DFT results

Ti12In2TlSn (P-6m2) (+2.25% uniaxial strain along [0001]) was studied in r2SCAN+SOC, where its electronic density of states near the Fermi level (within about 0.4 eV) equals 1.065 states/eV per atom.

Fe9CoPtPd (Pm) (+1.6% [001] uniaxial strain, lateral dimensions fixed) was studied in GGA-PBEsol, where its electronic density of states near the Fermi level (within about 0.4 eV) equals 0.834 states/eV per atom, its spin polarization near the Fermi level equals -45.57 %, its maximum local spin moment equals 2.767 μB, its ΔE vs. the undeformed cell equals 2.800 meV atom⁻¹ and its uniaxial normal stress (compression negative) equals 4.857 GPa.

Within DFT-LDA, MoVSn2Se8 (P2/m) (under 4 GPa) is found to have an electronic density of states near the Fermi level (within about 0.4 eV) of 0.533 states/eV per atom.

Within GFN1-xTB (tight binding), TaW3S8 (Imm2) is found to have an electronic density of states near the Fermi level (within about 0.4 eV) of 0.285 states/eV per atom.

HfTi5N6 (C2/m) was studied in DFT-LDA, where its electronic density of states near the Fermi level (within about 0.4 eV) equals 0.396 states/eV per atom.

ordered Hf0.75Zr0.25N (C2/c) was studied in DFT-LDA, where its electronic density of states near the Fermi level (within about 0.4 eV) equals 0.286 states/eV per atom.

TiCuAl4 (Cmme) was studied in DFT-LDA, where its electronic density of states near the Fermi level (within about 0.4 eV) equals 0.592 states/eV per atom.

Within GGA-PBEsol, ordered Hf0.5Ti0.5VO4 (C222) (biaxially strained by -1% in the (010) plane) is found to have an electronic density of states near the Fermi level (within about 0.4 eV) of 0.424 states/eV per atom, a spin polarization near the Fermi level of 89.38 %, a maximum local spin moment of 0.960 μB, a ΔE vs. the undeformed cell of 2.285 meV atom⁻¹ and a mean in-plane stress (negative in compression) of -2.956 GPa.

NbWO4 (Pmn21) (sheared by +3% between the [100] and [001] axes) was studied in r²SCAN, where its electronic density of states near the Fermi level (within about 0.4 eV) equals 0.391 states/eV per atom, its ΔE vs. the undeformed cell equals 3.863 meV atom⁻¹ and its shearing stress (τ) equals 3.598 GPa.

Within PBE+D3(BJ), TaMoS3Se (P-3m1) (under uniaxial strain of +2.4% in the [11-20] direction) is found to have an electronic density of states near the Fermi level (within about 0.4 eV) of 0.333 states/eV per atom, a ΔE vs. the undeformed cell of 5.464 meV atom⁻¹ and a uniaxial normal stress (compression negative) of 3.956 GPa.

TaSi5C5Sn (P3) (under uniaxial strain of -1.5% in the [11-20] direction) was studied in GGA-PBE, where its electronic density of states near the Fermi level (within about 0.4 eV) equals 0.240 states/eV per atom, its ΔE vs. the undeformed cell equals 1.685 meV atom⁻¹ and its uniaxial normal stress (compression negative) equals -2.847 GPa.

GaAl5N3As3 (P3m1) was studied in GGA-PBEsol, where its electronic density of states near the Fermi level (within about 0.4 eV) equals 0.111 states/eV per atom, its G_VRH equals 44.82 GPa, its Young's modulus (Voigt–Reuss–Hill average) equals 117.4 GPa, its c11 equals 156.1 GPa, its c12 equals 68.78 GPa and its c13 equals 72.23 GPa.

Ti5SnN6 (C2/m) was studied in GGA-PBE, where its electronic density of states near the Fermi level (within about 0.4 eV) equals 0.463 states/eV per atom.

Within GGA-PBE, ZrTaNb5N7 (Cm) is found to have an electronic density of states near the Fermi level (within about 0.4 eV) of 0.370 states/eV per atom.

Li7Pb2 (Cmmm) (+1.5% uniaxial strain along [100]) was studied in GGA-PBE, where its electronic density of states near the Fermi level (within about 0.4 eV) equals 0.215 states/eV per atom.

Within DFT-LDA, ordered Ta0.5Nb0.5C (P-6) (biaxially strained by -1.6% in the (0001) plane) is found to have an electronic density of states near the Fermi level (within about 0.4 eV) of 0.518 states/eV per atom.